alpha-gallium nitride, B$_{\mathrm{Ga}}$-B$_{\mathrm{Ga}}$, charge +1, C1 symmetry, local vibrational mode: the 10th highest of 13 found about its light atoms, in a phonon gap | DFT-r2SCAN (remark: its lab check passed, but had no case like this; further local modes may be missing) | harmonic isotope shift for ¹¹B → ¹⁰B at both B atoms of the defect: 3.5 cm-1
corundum (aluminum oxide), C$_{\mathrm{Al}}$-Si$_{\mathrm{Al}}$, charge -1, C1 symmetry, local vibrational mode: the highest of 5 | DFT-r2SCAN (remark: its lab check passed, but had no case like this) | ¹²C→¹³C isotope shift of the harmonic frequency for the defect's C atom: -30.8 cm-1 | harmonic vibrational frequency shift on substituting ³⁰Si for the defect's ²⁸Si: -3.7 cm-1
cubic Y2O3 [Ia-3], F on O's site next to interstitial H, charge 0, C1 symmetry, local vibrational mode: the 2nd highest of 3 | DFT-r2SCAN | H→D isotope shift of the defect's harmonic vibrational frequency: -314.3 cm-1 | harmonic H/D frequency ratio with the defect's H replaced by D: 1.392
tetragonal tin monoxide, N$_{\mathrm{O}}$, charge -1, S4 but nearly D2d symmetry, local vibrational mode: the only one, 2-fold degenerate | DFT-r2SCAN (remark: its lab check passed, but had no case like this) | harmonic ¹⁴N → ¹⁵N isotope shift for the defect N atom: -13.7 cm-1
zinc-blende boron arsenide, C$_{\mathrm{As}}$-H$_{\mathrm{i}}$, charge -1, C3v symmetry, local vibrational mode: the highest of 7 found about its light atoms, mainly a stretch of B-H | DFT-r2SCAN (remark: further local modes may be missing; rough, as the stretch pulls hard on its neighbours) | H→D isotope shift of the defect's harmonic vibrational frequency: -561.3 cm-1 | harmonic H/D frequency ratio with the defect's H replaced by D: 1.350 | harmonic isotope shift for ¹¹B → ¹⁰B at a B atom 1.21 Å from the defect's H: 9.2 cm-1
sinoite (disilicon dinitride oxide), B$_{\mathrm{Si}}$, charge +1, C1 symmetry, local vibrational mode: the highest of 3, in a phonon gap | DFT-r2SCAN (remark: its lab check passed, but had no case like this) | ¹¹B→¹⁰B isotope shift of the harmonic frequency for the defect's B atom: 8.7 cm-1
zinc-blende gallium arsenide, B$_{\mathrm{Ga}}$-Te$_{\mathrm{As}}$, charge +1, C3v symmetry, local vibrational mode: the 2nd highest of 2 | DFT-r2SCAN | ¹¹B→¹⁰B isotope shift of the harmonic frequency for the defect's B atom: 19.2 cm-1
4H-SiC [P63mc], Al on Si's site next to interstitial O, 4H polytype, charge +1, Cs symmetry, local vibrational mode: the 3rd highest of 4, mainly a stretch of Si-O, in a phonon gap | DFT-r2SCAN (remark: its lab check passed, but had no case like this) | harmonic wavenumber shift Δν on substituting ¹⁸O for ¹⁶O at the defect's oxygen site: -6.1 cm-1 | ¹²C→¹³C isotope shift of the harmonic frequency for one C atom 1.97 Å from the defect's Al: -5.1 cm-1
ordered Hf$_{0.5}$Zr$_{0.5}$O$_{2}$ [Pc], C$_{\mathrm{O}}$-C$_{\mathrm{O}}$, polar orthorhombic phase, Hf and Zr in alternate (001) planes, charge +4, at a 4-fold site of O, C1 symmetry, local vibrational mode: the highest of 4, shared by the defect's C and C | DFT-r2SCAN (remark: its lab check passed, but had no case like this; the structure may be metastable in r2SCAN) | Δω$_{harm}$ (¹²C→¹³C at both defect C atoms): -58.2 cm-1
wurtzite zinc oxide [P6$_{3}$mc], N$_{\mathrm{O}}$-Si$_{\mathrm{Zn}}$, charge +1, Cs symmetry, local vibrational mode: the 7th highest of 10, in a phonon gap | DFT-r2SCAN (remark: its lab check passed, but had no case like this) | harmonic vibrational frequency shift on substituting ³⁰Si for the defect's ²⁸Si: -0.6 cm-1 | harmonic ¹⁴N → ¹⁵N isotope shift for the defect N atom: -1.0 cm-1
monoclinic gallium(III) oxide, Li$_{\mathrm{Ga}}$-Si$_{\mathrm{Ga}}$, charge +1, at a 4-fold site of Ga, C1 symmetry, local vibrational mode: the highest of 3, mainly a stretch of O-Si | DFT-r2SCAN (remark: its lab check passed, but had no case like this) | harmonic vibrational frequency shift on substituting ³⁰Si for the defect's ²⁸Si: -11.9 cm-1 | harmonic wavenumber shift Δν for ¹⁸O-for-¹⁶O substitution at one oxygen atom 1.60 Å from the defect's silicon: -32.4 cm-1
bixbyite In2O3 [Ia-3], Al on In's site next to Si on In's site, charge +1, C1 symmetry, local vibrational mode: the highest of 8 found about its light atoms, mainly a stretch of O-Si | DFT-r2SCAN (remark: its lab check passed, but had no case like this; the structure may be metastable in r2SCAN; the defect has a further local mode, which wasn't calculated) | harmonic vibrational frequency shift on substituting ³⁰Si for the defect's ²⁸Si: -12.0 cm-1 | harmonic wavenumber shift Δν for ¹⁸O-for-¹⁶O substitution at one oxygen atom 1.67 Å from the defect's silicon: -12.6 cm-1
cubic gallium phosphide, Mg$_{\mathrm{Ga}}$-O$_{\mathrm{P}}$, charge -2, Cs symmetry, local vibrational mode: the 2nd highest of 4, shared by the defect's O and Mg | DFT-r2SCAN | harmonic wavenumber shift Δν on substituting ¹⁸O for ¹⁶O at the defect's oxygen site: -20.4 cm-1 | harmonic wavenumber shift Δν̃ of the ²⁶Mg-labelled defect relative to the ²⁴Mg defect: -4.3 cm-1